We ran r2SCAN on MgZr30Sn18Si5 (R-3m) and found that its formation enthalpy is -0.7 eV per atom.